Calculated properties

step Al(CH$_3$)I$_2$* → AlI$_2$* + CH$_3$* on the (001) surface of η2-CuAl (b < c < a) with Al/Cu termination by harmonic transition-state theory on RPBE//rev-vdW-DF2 → log10 of the forward rate constant in s⁻¹ at 200 °C 6.5, log10 of the forward rate constant in s⁻¹ at 300 °C 7.5, log10 of the forward rate constant in s⁻¹ at 400 °C 8.3, log₁₀(k_−1/s⁻¹), reverse step, per site with θ = 1 for each reacting adsorbate, T = 300 °C 9.2, log10 of the reactive sticking probability at 300 °C -0.1
the reaction AlH3(N(CH3)3)* → AlH3* + N(CH3)3* on Mo(110) precovered with 2.3 (Cp) per nm², 1.75 nm² cell by harmonic transition-state theory on r2SCAN+rVV10//rev-vdW-DF2 (remark: the same calculation in rev-vdW-DF2 missed its lab check on clean surfaces' barriers; may be too fast, as any rise to the separated fragments isn't counted) → log10 γ (reaction probability per gas-phase collision with the surface, no blocking by the layer, 300 °C) 0.0
an extra Ti atom in amorphous Ta39Al14N47, relaxed from the largest voids, mean over sites by DFT-r2SCAN (remark: a learned potential made the glass) → atoms-in-molecules (AIM) charge on Ti at the saddle of the easiest diffusion jump 1.45 e, volume enclosed by the zero-flux surfaces around Ti at the lowest-barrier hop's saddle point 9.8 Å^3, on-site magnetic moment of titanium at the saddle point of the lowest-activation-energy hop 0.1 μ_B, nearest-neighbor distance of Ti at the saddle point of the lowest-barrier hop 1.98 angstrom
hydroxylated monoclinic HfO$_2$(-111) surface bearing 2.3 terminal OH and 2.3 bridging OH per nm², reaction O-H* + O-SiH(NMe2)2* → (O)2SiH(NMe2)* + HNMe2 (later ligand exchange; following O-H* + SiH(NMe2)3 → O-SiH(NMe2)2* + HNMe2; the grafted Si is bonded to one O of the surface), simulation cell of area 1.31 nm² by transition-state theory on HSE06-D3(BJ)//r2SCAN+rVV10 (remark: r2SCAN+rVV10 missed its lab check on barriers; a higher saddle may lie on the way; other bonds change too) → log₁₀(k/s⁻¹) for barrier crossing at 100 °C 2.0, log₁₀(k/s⁻¹) for barrier crossing at 200 °C 4.5, log₁₀(k/s⁻¹) for barrier crossing at 300 °C 6.1, log₁₀(k/s⁻¹) for barrier crossing at 400 °C 7.3
Rh(111) (clean), band of the antisymmetric Rh-N stretch of NH bonded to N and two Rh (one mode per cell) at the reacting site after the step N2H4 → NHNH2* + H* (N2H4 dissociates at a bond to H), simulation cell of 1.0 nm² by rev-vdW-DF2 (remark: such values missed their lab check in r2SCAN+rVV10; the product may have lower forms) → harmonic vibrational wavenumber ν̃ 361 1/cm
reaction C6H6* → cyclo[CCHCHCHCHCH]* + H* on Si-terminated Mo5Si3(110) by rev-vdW-DF2 (remark: this method missed its lab check) → activation barrier relative to the adsorbed reactant 0.69 eV, transition-state energy relative to the gas-phase reactant 0.15 eV
α-cristobalite SiO2(101) with 4.9 single silanols per nm², etch step (*NH)2(*O)SiF + H(g) → (*NH)2SiHF + *O• (H• breaking the Si-O back bond, from the Si side; NH in place of two of the site's O neighbours), 1.63 nm² cell by RPBE//r2SCAN+rVV10 (remark: r2SCAN+rVV10 missed its lab check on barriers; a lower path may exist; semilocal DFT tends to lower or remove radicals' barriers; the saddle may be that of another motion) → E$_{act}$ (adsorbed reactants → TS) 1.87 eV, E$_{TS}$ (relative to separated reactants) 1.92 eV, reverse barrier (from the adsorbed state) 1.27 eV, largest energy rise from any state to a later one on the reaction profile (overall barrier) 1.92 eV
the aqueous reaction HOCl + GeH4 → HCl + GeH3(OH), undissociated molecules at 1 mol/L in pure water, no explicit solvent by ωB97M-V/C-PCM//B3LYP-D4 (remark: checked against only a few measurements) → G(products) − G(reactants) at 25 °C -266.2 kJ mol⁻¹
isolated Re adatom on graphene by r2SCAN+rVV10 (remark: this method missed its lab check on barriers; functionals disagree on its spin) → lowest hopping diffusion barrier 0.000 eV
amorphous HfO2 on monolayer MoS2, Hf atom (bonded to 5 O at 1.97 to 2.25 Å and 1 F at 2.07 Å; bonded to the added F; 2.2 Å into the amorphous HfO2 from the interface) at an O vacancy with added F (charge +1; 1.0 Å into the amorphous HfO2 from the interface) in a stack by HSE06 on HSE06+D3(BJ) geometries (remark: one small model of the interface) → IAO atomic charge of hafnium in the electronic ground state 1.62 e
hydroxylated monoclinic ZrO$_2$ (-111) facet with 4.5 μ-OH groups per nm², C atom (bonded to 3 H and Ga; C-Ga 2.00 Å; one of 2 alike) of intact adsorbed GaMe3, areal coverage of 0.75 per square nanometer by HSE06 ΔSCF on r2SCAN+rVV10 geometries (remark: not checked against measurements; a bond of the surface opens) → C 1s binding energy shift with respect to C bound to 3 H and one Ga in gaseous trimethylgallium -1.73 eV
Ta(110) (clean surface), In atom (in CH3In; bonded to C, and to 3 Ta of the surface) of reacted InMe3 (split into CH3In (on Ta) and 2 × CH3 (on Ta)), areal coverage of 0.81 per square nanometer by r2SCAN ΔSCF on r2SCAN+rVV10 geometries (remark: not checked against measurements; other products may be lower) → work-function-corrected In 3d5/2 core-level shift relative to In bonded to 3 C in gaseous InMe3 (adsorbate-free surface Φ added) -1.92 eV, initial-state part of the In 3d5/2 shift (relative to In bonded to 3 C in gaseous InMe3, after adding the adsorbate-free surface's work function) 1.40 eV, final-state (screening) part of the In 3d5/2 shift (relative to In bonded to 3 C in gaseous InMe3, after adding the adsorbate-free surface's work function) -3.32 eV
amorphous InGaZnO_x (In/Ga/Zn molar ratio 2/1/2), O atom (bonded to 1 In, 2 Ga and 1 Zn; 2.84 Å from the defect) at interstitial H (charge -1; as H on metal; nearest metals Ga at 1.7 Å, In at 1.8 Å, Zn at 3.0 Å, In at 3.0 Å and Zn at 3.1 Å) by DFT-r2SCAN (remark: not checked against measurements; a learned potential made the glass; usually not the lowest form at this charge; includes a lasting rearrangement of the glass; without the cell's charged background, about 0.2 eV higher per unit of positive charge; with the core hole its sign may differ) → ΔE$_B$(O 1s, initial state) with respect to the pristine-film O average 0.70 eV, defect-induced initial-state shift in the O 1s binding energy of the same atom -0.14 eV
wurtzite GaN in P63mc, Mn on Ga's site next to interstitial F, charge -1, spin 2, about Cs symmetry, nucleus: Mn with 1 F at 1.82 Å and 4 N at 1.95 to 2.08 Å, part of the defect and with the most spin by PBEsol on HSE06 geometries → Voronoi spin population of the atom 3.545 electrons
an intermediate of the gas-phase reaction Ru(C2H5)Cp(CO)2 + HOSiH2OSiH2OH → Ru(OSiH2OSiH2OH)Cp(CO)2 + C2H6, singlet, whose only reacting bonds are the old Ru-C and the old H-O and the new H-C; path: proton relay through the neighboring OH; second reactant: a molecular model of a pair of neighbouring silanols; surface modeled: silica by ωB97X-D3(BJ) → Ru-O bond distance (bond that forms during the reaction) 4.10 angstrom, ruthenium-oxygen bond order from Mayer analysis for the bond that the reaction forms 0.00, H-C bond distance (bond that forms during the reaction) 1.15 angstrom, hydrogen-carbon bond order from Mayer analysis for the bond that the reaction forms 0.69, H-O bond distance (bond that forms during the reaction) 1.65 angstrom, hydrogen-oxygen bond order from Mayer analysis for the bond that the reaction forms 0.16
reaction TaCp(CO)4* → TaCp(CO)3* + CO* on N-terminated ε-TaN(10-11) by harmonic transition-state theory on optB88-vdW//rev-vdW-DF2 (remark: the same calculation in rev-vdW-DF2 missed its lab check on barriers) → log10 of the forward rate constant in s⁻¹ at 200 °C 8.8, log10 of the forward rate constant in s⁻¹ at 300 °C 9.8, log10 of the forward rate constant in s⁻¹ at 400 °C 10.4, log₁₀(k_−1/s⁻¹), reverse step, per site with θ = 1 for each reacting adsorbate, T = 300 °C -7.1, log10 of the reactive sticking probability at 300 °C 0.0
Ti replacing Mo at the coincidence heterointerface of the tetragonal polymorph of MoSi$_2$, (110) face, and the Ta-terminated (0001) face of WC-prototype TaN, site of lowest segregation energy, one solute atom per 0.71 nm², near-coincidence match of 4:9 surface cells, in-plane rotation 0.1°, misfit accommodated by straining TaN 2.8% and 2.5% by DFT-r2SCAN (remark: an idealized interface, with no sites tried inside the TaN) → shortest Ti-Si distance from the solute 2.56 angstrom, shortest Ti-Ta distance from the solute 2.79 angstrom, shortest Ti-Mo distance from the solute 3.19 angstrom, net Bader charge of the Ti solute 1.15 e, Hirshfeld magnetic moment of the titanium solute 0.00 μ_B, atomic volume of the Ti solute (Voronoi) 14.1 Å^3
breaking of the Si-O bond in a cluster model of SiO$_2$, Si(OH)F$_2$-OSiH$_3$, on reaction with F⁻ in the aqueous phase, 4 added explicit waters, c(etchant) = 1 mol/L, along the associative path by LC-ωPBE-D3(BJ)/SMD//B3LYP-D4 (remark: this method missed its lab check) → effective activation Gibbs energy at 25 °C (maximum rise above the lowest preceding minimum, reactants included) 59.6 kJ mol⁻¹, log10 k (Eyring, per bond, k in s⁻¹, 25 °C, 1 M etchant) 2.3
a Ge vacancy near the interface of GeO2 on Ge(001), 0.9 Å into the Ge from interface 1, at a site bonded to 2 Ge + 2 O by HISS (remark: one site in one model; includes a wider rearrangement of the stack; the carrier is trapped on other atoms nearby; not converged with the cell's size; the same calculation in HSE06 missed its lab check) → effective electron correlation energy, U_eff, of the defect in charge state -2 0.58 eV
Ti in P6$_3$/mmc, No. 194, vacancy-assisted hafnium migration, occupying the Ti lattice site, associated with a missing Ti atom by optB86b-vdW on r2SCAN geometries (remark: not checked against measurements; a structure wasn't relaxed in its final electronic state) → in-plane migration barrier, (001) plane 0.53 eV, upper bound on the barrier to 3D long-range migration, E$_m$ 0.53 eV, maximum saddle-point energy of the dopant-moving jumps, with the lowest dopant–vacancy pair as zero 0.32 eV, impurity–vacancy binding energy (positive if attractive) 0.10 eV
4H-SiC in P6$_3$mc, No. 186, nearest-neighbor Mg$_{\mathrm{Si}}$–Si$_{\mathrm{C}}$ pair, 4H polytype, charge +3, Cs symmetry, local vibrational mode: the 2nd highest of 4, mostly of atoms other than the defect's Si, in a phonon gap by PBEsol at r2SCAN's lattice (remark: its lab check passed, but had no case like this) → ω$_{harm}$ 667 1/cm
Si-F bond breaking on halogen-etched silicon with H2O as the attacking species (Si(SiH$_3$)$_3$-F cluster, aq.), associative mechanism, in pure water, 2 extra water molecules treated explicitly by LC-ωPBE-D3(BJ)/SMD//B3LYP-D4 (remark: this method missed its lab check; the change with temperature is unreliable) → log10 k (Eyring, per bond, k in s⁻¹, 80 °C, pure water) -1.0, log10 k (Eyring, per bond, k in s⁻¹, 160 °C, pure water) -0.2
initially bare amorphous InGaZnO4, then modified (added HCl: 6.0 per nm²), recoil ejection of GaCl from the surface, kick along the outward normal to the group GaCl as a whole with ligands that it shared with its neighbours, which has 4 Ga-O and 1 Cl-Zn bonds to the surface and whose Ga lies 3.52 Å below the highest atom, 1.16 nm² cell at 0 K by DFT-r2SCAN (remark: a learned potential made the glass; on a coarse k-mesh that may miss the band edges) → calculated VBM–CBM gap of the slab before the recoil kick 2.16 eV
short-circuited W(110)/ZrO$_2$(001)/W(110) capacitor with a polar Pca2_1 film, 8 cation planes thick, bcc W strained to fit the film, abrupt single-domain model, polarization counted from cubic fluorite, with 1 O added for each outermost cation at its top interface, polarized away from the top interface by PBEsol on r2SCAN+rVV10 geometries (remark: not checked against measurements; includes any change in the interface's reconstruction) → energy of the oxidized interface relative to the stoichiometric one (uncorrected, referenced to O$_2$ at 0 K) -3.82 eV per O added